{"formula": "vacuum-separated Hf₀.₅Zr₀.₅O₂ (112) slab containing 8 cation planes and constructed from the tetragonal structure (space group P42/nmc)", "case": "indexed on a 3.6 × 3.6 × 5.2 Å cell, Hf and Zr in alternate planes, with 1 × (O replaced by 2 Cl) on each face per 37 Å² cell", "xc": "r2SCAN+rVV10", "remark": "not checked against measurements; it may have no barrier to the lower form; only metastable", "average bond length in cation layer 7 from the surface with the higher vacuum level [Å]": 2.116, "average bond length in cation layer 8 from the surface with the higher vacuum level [Å]": 2.170}